{"formula": "Si0.5Ge0.5(001)-(2×1) at the Si in-plane lattice parameter (ε = −2.0%), otherwise clean", "case": "reaction PH* → P* + H* (decomposition of an adsorbed fragment; the group's H moves to a surface Ge atom that is bonded to its site) bridging neighbouring atoms of two dimers in one row (Si and Si), A = 2.36 nm² per surface cell", "xc": "transition-state theory on r2SCAN+rVV10", "remark": "this method missed its lab check on barriers; one random arrangement of the alloy; the reference surface relaxed to a lower form", "log₁₀ of the first-order rate constant for barrier crossing at 400 °C, in s⁻¹": 4.5, "log₁₀ of the first-order rate constant for barrier crossing at 600 °C, in s⁻¹": 6.4, "log₁₀ of the first-order rate constant for barrier crossing at 800 °C, in s⁻¹": 7.6, "log₁₀ of the first-order rate constant for barrier crossing at 1000 °C, in s⁻¹": 8.5}
{"formula": "gallium(III) arsenide", "case": "substitutional Se on the As site (Se_As), N_defect = 1e20 cm^-3, charge state +1, free-carrier scattering omitted", "xc": "PBEsol (partly with r2SCAN force constants) + T-matrix and Boltzmann transport", "remark": "the same calculation in r2SCAN missed its lab check on dopants that give free carriers; the defect's scattering is probably a little low", "κ_L (300 K, defect IFC perturbation only) [W/mK]": 32.8}
{"formula": "D022 HfGa3", "sg": "I4/mmm", "xc": "RPBE", "remark": "not checked against measurements", "S_F, summed over both spins [Å⁻²]": 20.0, "⟨v_F⟩ [×10⁵ m/s]": 8.60, "density of states at the Fermi level [states/(eV atom)]": 0.272}
{"formula": "an O vacancy in amorphous In-Ga-Zn oxide (In:Ga:Zn = 2:1:1)", "case": "171-atom sample no. 2", "xc": "r2SCAN + transition-state theory", "remark": "a learned potential made the glass; not checked against measurements; corrected for the glass's own relaxation", "Arrhenius E_a of defect diffusivity D, charge +2, 100–400 °C [eV]": 1.15, "log10 of the diffusion pre-exponential factor D_0 in cm²/s, charge state +2, 100 to 400 °C": -2.2}
{"formula": "amorphous Si3N4 with surface densities of 4.3 NH2 and 4.3 NH per nm²", "case": "full inhibitor layer of 1,2,4-triazole (bound by triazole + NH2* → C2H2N3* + NH3), in-plane cell area 1.16 nm², areal density of 3.4 molecules/nm²", "xc": "r2SCAN+rVV10", "remark": "one patch of a glass that a learned potential made; the slab has a lower form; this layer may not form", "vacuum-aligned highest occupied level of the slab [eV]": -6.67, "conduction-band edge of the slab with respect to the vacuum level [eV]": -2.62}
{"formula": "sixfold-coordinated site on the α-AlF3 (01-12) surface", "case": "ligand transfer F* + SiHCl(CH3)2 → Cl* + SiHF(CH3)2, which hands Cl to a top Al atom (originally bonded to 6 F), surface area of 1.92 nm² per cell", "xc": "RPBE//r2SCAN+rVV10", "remark": "r2SCAN+rVV10 missed its lab check on barriers; a lower path may exist; the barrier may be largely the molecule's release from another site; the saddle may be that of another motion", "ΔE‡ relative to the adsorbed state [eV]": 0.87, "transition-state energy vs. reactants at infinite separation [eV]": 0.82, "reverse activation barrier relative to the adsorbed products [eV]": 1.20, "overall activation energy with desorption included, taken as the largest climb from any state to a later one [eV]": 0.87}
{"formula": "amorphous phase of In-Ga-Zn-O with 5:1:3 cation stoichiometry", "case": "O atom (neighbours Zn at 2.08 Å (which has 4 O), In at 2.14 Å (5 O), In at 2.15 Å (5 O), In at 2.28 Å (6 O); 2.69 Å from the defect) at an O vacancy (charge 0; the missing O was bonded to 2 In and 2 Zn; nearest metals In at 1.4 Å, Zn at 1.8 Å, Zn at 2.6 Å, In at 2.6 Å and Zn at 3.1 Å)", "xc": "r²SCAN", "remark": "such values missed their lab check; a learned potential made the glass", "¹⁷O quadrupole coupling constant (C_Q) [MHz]": -2.82, "asymmetry parameter of the nuclear quadrupole interaction": 0.81}
{"formula": "Cu(111) with 4.6 Br per nm² on its terrace", "case": "etch step *CuBr + *Br → CuBr2(g) (the Cu is an adatom, and takes Br from the terrace), 0.88 nm² cell", "xc": "rev-vdW-DF2//r2SCAN+rVV10", "remark": "not checked against measurements; its electronic state is in doubt; the open-shell product is less sure; the saddle may be that of another motion", "overall activation energy with desorption included, taken as the largest climb from any state to a later one [eV]": 2.89}
{"formula": "elemental silicon", "case": "interstitial H atom complexed with a substitutional Pd dopant (H_i–Pd_Si), charge 0, spin 1/2, about C1 symmetry, nucleus: Si with 4 Si at 2.35 to 2.36 Å, 3.83 Å from the atom with the most spin", "xc": "r2SCAN on HSE06 geometries", "net spin within the atom's Voronoi cell [electrons]": 0.029}
{"formula": "SiCl2OCH3_ads → SiClOCH3_ads + Cl_ads on silicon-terminated TaSi2(10-12)", "xc": "r2SCAN+rVV10//rev-vdW-DF2", "remark": "the same calculation in rev-vdW-DF2 missed its lab check; the surface itself rearranges", "activation energy from the adsorbed reactant [eV]": 0.53}
{"formula": "a-InGaZnO4 (low density, 5.24 g/cc)", "case": "In atom (bonded to 5 O; to 4 O without the defect; 3.32 Å from the defect) at interstitial H (charge -1; as H on metal; nearest metals Zn at 1.6 Å, In at 2.0 Å, Ga at 2.9 Å, Ga at 3.1 Å and In at 3.3 Å)", "xc": "LAK on r2SCAN geometries", "remark": "such values missed their lab check, which had only other elements; a learned potential made the glass; usually not the lowest form at this charge", "quadrupole coupling constant C_Q of ¹¹⁵In [MHz]": 377}
{"formula": "decomposition of adsorbed RuF to Ru and F adatoms on Ru(0001) precovered with 15.7 × 10¹⁴ Si atoms/cm²", "case": "in-plane cell area 1.02 nm²", "xc": "optB88-vdW//rev-vdW-DF2", "remark": "the same calculation in rev-vdW-DF2 missed its lab check on clean surfaces' barriers; the barrier may be too high, as the path starts above the reactants' lowest state; the saddle has no imaginary mode on a rigid slab; the layer is metastable; an earlier saddle may be higher", "activation energy from the adsorbed reactant [eV]": 0.49, "reverse barrier referenced to the products adsorbed separately [eV]": 0.56, "change in transition-state energy from the clean surface, with both energies relative to the gas [eV]": -1.41}
{"formula": "Hf0.5Zr0.5O2 (Pca2₁) doped with Sn at 6.25% of the cation sublattice", "case": "(001) film, 0% biaxial strain, Hf15Zr15Sn2O64 SQS cell, single domain, axis 1 = long axis, axis 3 ∥ P (fluorite reference)", "xc": "LDA", "remark": "not checked against measurements", "elastic stiffness C44 [GPa]": 91, "elastic stiffness C55 [GPa]": 92, "elastic stiffness C66 [GPa]": 134}
{"formula": "gas-phase reaction W(C2H4)(CO)5 → W(C2H4)(CO)4 + CO", "xc": "a collision-limit estimate on ωB97M(2)//PBE0-D3(BJ)", "remark": "not checked against measurements", "maximum possible log10 k∞ at 200 °C, k∞ in s⁻¹": 0.0, "maximum possible log10 k∞ at 300 °C, k∞ in s⁻¹": 3.2, "maximum possible log10 k∞ at 400 °C, k∞ in s⁻¹": 5.4}
{"formula": "carborundum", "sg": "F-43m, cubic", "case": "30° Shockley partial dislocation, Burgers vector 1/6⟨112⟩, line along ⟨110⟩, glide plane (111), core structure: shuffle set, without the glide set's core column, dipole array with cores 14 Å apart", "xc": "HSE06 on r2SCAN geometries", "remark": "the same calculation in r2SCAN missed its lab check; the cell has little or no gap, so it may not be converged; the structures' cores lie at unlike spacings", "mean dislocation core energy difference from the lowest r2SCAN structure, averaged over C and Si cores [eV/Å]": 0.930}
{"formula": "ZrF4 (β polymorph), (100) surface", "case": "reaction Zr* + 4 F* + THF(g) → Zr vacancy + ZrF4(THF)(g) at a top Zr atom (originally bonded to 6 F), surface area of 1.54 nm² per cell", "xc": "HSE06-D3(BJ)//r2SCAN+rVV10", "remark": "not checked against measurements", "total reaction energy per atom removed [eV]": 2.17}
{"formula": "θ-tantalum mononitride", "sg": "P-6m2, hexagonal", "case": "substitutional O on the N site (O_N)", "xc": "GGA-PBEsol", "remark": "not checked against measurements", "trace of the relaxation volume tensor [Å³]": 0.3, "biaxial strain coefficient of the formation energy, (001) plane, tensile strain positive [meV/%]": 17, "strain derivative of the defect formation energy under uniaxial tension along [100] [meV/%]": 6}
{"formula": "P42/nmc-phase ZrO2 with 3.12% Sn cation substitution and uncompensated vacancies on 3.12% of the O sites", "case": "fully relaxed Zr31SnO62 supercell, one special quasi-random structure", "xc": "HSE06 on r2SCAN+rVV10 geometries", "remark": "the same calculation in r2SCAN+rVV10 missed its lab check", "energy referenced to the polar Pca21 structure [meV per formula unit]": 8.1}
{"formula": "an isolated pair of neutral Mg and Si atoms", "case": "lowest electronic state found, spin-unrestricted", "xc": "scalar-relativistic r2SCAN", "total spin squared ⟨S²⟩ at an interatomic distance of 0.35 Å": 0.41, "total spin squared ⟨S²⟩ at an interatomic distance of 0.4 Å": 0.66, "total spin squared ⟨S²⟩ at an interatomic distance of 0.45 Å": 0.71, "total spin squared ⟨S²⟩ at an interatomic distance of 0.5 Å": 0.44, "total spin squared ⟨S²⟩ at an interatomic distance of 0.6 Å": 0.00, "total spin squared ⟨S²⟩ at an interatomic distance of 0.7 Å": 0.00}
{"formula": "first transition state in the aqueous cleavage of the Si-O bond of SiF3-OGe(OH)3 (a cluster model of SiGe's oxide) by OH⁻", "case": "3 further explicit waters, etchant at 1 mol/L, associative path; at this point: Si-O forms and H transfer", "xc": "ωB97M-V/SMD//B3LYP-D4", "Si(central)–O(leaving) Wiberg index": 0.84, "IAO partial charge of the central Si [e]": 2.07, "leaving-oxygen IAO charge [e]": -1.00, "forming-bond Si–O Wiberg index": 0.14}
{"formula": "w-AlN:In with In at 8.33% of cation sites", "case": "(0001) film, -2% biaxial strain, one Al44In4N48 SQS, single-domain", "xc": "GGA-PBEsol", "remark": "the same calculation in r2SCAN+rVV10 missed its lab check", "clamped-film piezoelectric coefficient d33,f along the film normal [pm/V]": 2.90}
{"formula": "low-cristobalite SiO2(101) (single-silanol coverage: 4.9 nm⁻²)", "case": "band of the bend of CH bonded to two C and Hf (mixed with the C-C stretch of CH bonded to two C and Hf; the 3rd highest in wavenumber of 5 such; 2 modes per cell) at the reacting site before the step O-Hf(C5H5)(NMe2)2* → O-HfH(C5H5)(NMe2)* + MeN=CH2 (earlier: HfCp(NMe2)3 binds at O-H and loses NMe2 as HNMe2), in-plane cell area of 1.6 nm²", "xc": "r2SCAN+rVV10", "remark": "such values missed their lab check in r2SCAN+rVV10", "harmonic vibrational frequency (intensity-weighted average) [cm⁻¹]": 1032, "harmonic wavenumber ν̃ of the deuterated analogue (D instead of H) [cm⁻¹]": 786}
{"formula": "amorphous In-Ga-Zn oxide (In:Ga:Zn = 2:1:3)", "case": "O atom (bonded to 2 In and 1 Zn; 2.72 Å from the defect) at an O vacancy (charge +2; the missing O was bonded to 2 In and 1 Zn; nearest metals Zn at 2.1 Å, In at 2.2 Å, In at 2.3 Å, In at 3.3 Å and Zn at 3.5 Å)", "xc": "r²SCAN", "remark": "such values missed their lab check; a learned potential made the glass", "¹⁷O quadrupole coupling constant (C_Q) [MHz]": 5.83, "asymmetry parameter of the nuclear quadrupole interaction": 0.88}
{"formula": "a free-standing (010) film of 9 cation layers cut from θ (C2/m) Al2O3", "case": "indexed on a 11.8 × 2.9 × 5.6 Å cell, bare", "xc": "LDA on r2SCAN+rVV10 geometries", "remark": "not checked against measurements", "surface formation energy (mean of both faces) [J m⁻²]": 2.14, "energy relative to the bulk α (corundum, R-3c) phase [meV per cation]": 603.8, "energy of the crystal that it was cut from relative to the bulk α (corundum, R-3c) phase [meV per cation]": 127.8, "absolute vacuum-level difference between the two surfaces [eV]": 0.00}